Co₃HfB (space group #221) | HSE06 | heat of formation -0.11 eV atom⁻¹
YKS₂ (space group #164) | PBEsol | heat of formation -1.91 eV atom⁻¹
TlMgO₆Cl (space group #149) | HSE06 | heat of formation -0.22 eV atom⁻¹
La2PTe (space group P4/mmm) | MS0 | heat of formation -1.64 eV atom⁻¹
ZrRhAu2 (space group P4/mmm) | LDA | heat of formation -0.50 eV atom⁻¹
Ga₂NP (space group #25) | r²SCAN | heat of formation -0.38 eV atom⁻¹
Zr₂HfC₂ (space group #166) | r²SCAN | heat of formation -0.92 eV atom⁻¹
Cu₃ScY₂O₆ (space group #12) | MACE-MPA-0+D3(BJ) (machine-learned potential) | heat of formation -2.48 eV atom⁻¹
Ga₃Ir₄Si (space group #123) | LDA | heat of formation -0.44 eV atom⁻¹
AgYTe₂ (space group #12) | vdW-DF-cx | heat of formation -0.92 eV atom⁻¹
ScGaO₃ (space group #161) | LDA (remark: doubtful: it includes the strain energy of another functional's geometry) | heat of formation -3.06 eV atom⁻¹
IrNaS₂ (space group #156) | r²SCAN | heat of formation -0.78 eV atom⁻¹
Ni₂Rh₃Ca₂B₄ (space group #69) | PBEsol | heat of formation -0.50 eV atom⁻¹
TiVMoSnS8 (space group P2/m) | r²SCAN+rVV10 (remark: doubtful: it includes the strain energy of another functional's geometry) | heat of formation -0.92 eV atom⁻¹
Al₃InSb₄ (space group #8) | GAM | heat of formation 0.28 eV atom⁻¹
ZnCa₂NSb (space group #123) | HSE06 | heat of formation -0.77 eV atom⁻¹
YSi₂ (space group #139) | PBEsol | heat of formation -0.30 eV atom⁻¹
SnRhCoMn (space group #47) | HSE06 (remark: doubtful: it relaxed to a cell whose proportions differ from the given one's by over 8%) | heat of formation -0.47 eV atom⁻¹
CuSrAs (space group #194) | TM | heat of formation -0.80 eV atom⁻¹
BiScSb₂Te₆ (space group #160) | rVV10 | heat of formation -0.40 eV atom⁻¹
Pt₂TaMg (space group #123) | HSE06 | heat of formation -0.87 eV atom⁻¹
MoNiGa (space group I4mm) | LDA | heat of formation -0.20 eV atom⁻¹
Pb₆SSe₃Te₂ (space group #25) | SOGGA | heat of formation -0.43 eV atom⁻¹
GePb3C3Sn (space group Pmm2) | rVV10 | heat of formation 1.11 eV atom⁻¹